First-principles data

Formula & Space group & System & Functional & DOS within ~0.2 eV of E_F [states/eV per atom] & Strain energy [meV per atom] & Longitudinal stress in uniaxial tension (+) or compression (−) [GPa] \\
\hline
AgSe & I4/m, #87 & uniaxial strain ε = -2.4% along [001] & DFT (r2SCAN) & 0.329 & 5.562 & -3.111 \\